DFT results

Q: What does r²SCAN give for tetragonal Ni<sub>5</sub>Pd<sub>4</sub> [I4/mmm, no. 139]?
A: The lowest q = 0 optical phonon frequency ν<sub>opt</sub> (minus sign if imaginary) is -479.0 cm-1.

Task: estimate the r²SCAN result for hexagonal TaTi<sub>2</sub> (10-11) [P6/mmm, no. 191] (11.3 Å film) (remark: doubtful: the cells may differ in a second way, such as a distortion that only some of them made, so their differences needn't come from the stated change).
Answer: density of states N(E) averaged over approximately E<sub>F</sub> ± 0.2 eV 1.777 states/eV per atom

Q: What does r²SCAN give for hexagonal Ba<sub>2</sub>Ga<sub>3</sub>Si (11-20) [P-6m2, no. 187] (4.3 Å film)?
A: The mean nearest-neighbor separation is 2.738 Å, the film thickness (nucleus to nucleus) is 2.526 Å and the shortest interatomic contact is 2.364 Å.

Q: What does HSE give for rhombohedral CdSe<sub>2</sub>Zn (11-20) [R3m, no. 160] (6.2 Å film)?
A: The electron affinity is 3.68 eV.

Q: What does GGA-PBEsol give for RuB [P63/mmc]?
A: The formation energy per atom is -0.28 eV atom⁻¹.

Q: What does r2SCAN+rVV10 give for Pb replacing Sn in tetragonal La<sub>2</sub>Sn<sub>2</sub>Sr [P4/mbm, no. 127] (1 in 12)?
A: The density of states N(E) averaged over approximately E<sub>F</sub> ± 0.4 eV is 0.653 states/eV per atom.

Q: What does r²SCAN give for cubic V<sub>3</sub>W (110) [Fm-3m, no. 225] (8.5 Å film)?
A: The work function is 4.83 eV.

Q: What does r²SCAN give for Y replacing Sr (site 2 of 2) in triclinic Hf<sub>3</sub>O<sub>12</sub>Sr<sub>4</sub>Zr [P-1, no. 2] (1 in 8)?
A: The cell parameter a is 5.734 Å, the lattice parameter b is 5.809 Å, the lattice constant c is 8.157 Å, the doped-site bond distance d<sub>avg</sub>, averaged over the 8 nearest neighbours is 2.526 Å and the change in average atomic volume is -0.915 %.

Q: What does GGA-PBEsol give for monoclinic CdMg<sub>4</sub>O<sub>6</sub>Zn [Pm, no. 6]?
A: The volume per atom is 10.1 Å3/atom.

Task: estimate the HISS+SOC result for tetragonal LaO<sub>4</sub>V (001) [I4<sub>1</sub>/a, no. 88] (5.9 Å film).
Answer: theoretical E<sub>g</sub> (direct) 5.746 eV

Task: estimate the DFT-LDA result for trigonal AgF<sub>6</sub>Pt [P-31c, no. 163].
Answer: density of states N(E) averaged over approximately E<sub>F</sub> ± 0.4 eV 0.776 states/eV per atom

Task: estimate the HSE result for a neutral vacancy on the Pt sublattice in tetragonal Cu<sub>6</sub>PtZn [P4/mmm, no. 123] (32-atom cell, from the pure elements) (remark: doubtful: it includes the strain energy of another functional's geometry).
Answer: defect formation energy 2.04 eV

Task: estimate the r2SCAN+SOC result for the (110) surface of BaSr3Zn2 [P4mm] (8.3 Å film) (remark: doubtful: it includes the strain energy of another functional's geometry).
Answer: specific surface energy 0.47 J/m2

Task: estimate the HSE result for tetragonal HfO<sub>4</sub>Zr [I4<sub>1</sub>md, no. 109].
Answer: formation energy per atom -3.58 eV atom⁻¹

Q: What does HISS give for Sb replacing Cu in orthorhombic CaCu<sub>2</sub>O<sub>3</sub> [Pmmn, no. 59] (1 in 16)?
A: The density of states N(E) averaged over approximately E<sub>F</sub> ± 0.4 eV is 0.134 states/eV per atom.

Task: estimate the HSE result for Sn replacing Al (12-fold site) in monoclinic Al<sub>6</sub>Co<sub>5</sub> [C2/m, no. 12] (1 in 18).
Answer: density of states N(E) averaged over approximately E<sub>F</sub> ± 0.4 eV 0.256 states/eV per atom

Q: What does r²SCAN give for the (11-20) surface of PtPd2Ge4 [R-3m] (9.8 Å film)?
A: The mean nearest-neighbor separation is 2.483 Å, the film thickness (nucleus to nucleus) is 8.173 Å and the shortest interatomic contact is 2.430 Å.

Q: What does TM give for the (001) surface of HfTiAuN [Cmcm] (4.3 Å film)?
A: The density of states N(E) averaged over approximately E<sub>F</sub> ± 0.2 eV is 0.850 states/eV per atom.

Q: What does MACE-MPA-0 (machine-learned potential) give for rhombohedral O<sub>6</sub>Sc<sub>2</sub>SnSr [R3, no. 146]?
A: The volume per atom is 13.2 Å3/atom.

Q: What does DFT-LDA give for the (10-10) surface of SiSn [P-3m1] (14.7 Å film, hydrogen-capped)?
A: The ionisation energy is 4.47 eV.

Q: What does MS-PBEl give for Ga replacing Si in rhombohedral Ca<sub>2</sub>Pd<sub>3</sub>Si [R-3m, no. 166] (1 in 4) (remark: doubtful: it includes the strain energy of another functional's geometry)?
A: The substitutional energy is -0.15 eV.

Task: estimate the optPBE-vdW result for a neutral vacancy on the N sublattice (next to 3 Ga and 3 In) in rhombohedral GaIn<sub>3</sub>N<sub>4</sub> [R-3m, no. 166] (32-atom cell).
Answer: theoretical occupied-unoccupied gap 0.000 eV

Q: What does PBEsol+DMFT give for rhombohedral F<sub>6</sub>MgMn<sub>2</sub> (0001) [R-3, no. 148] (5.1 Å film)?
A: The maximum long-time d-shell magnetic moment in the paramagnetic phase is 4.919 μ_B and the largest instantaneous d-shell moment m<sub>inst</sub> is 4.927 μ_B.

Task: estimate the HSE result for tetragonal FPRaZn (101) [P4/nmm, no. 129] (7.6 Å film).
Answer: mean nearest-neighbor separation 2.543 Å, film thickness (nucleus to nucleus) 6.572 Å and shortest interatomic contact 2.358 Å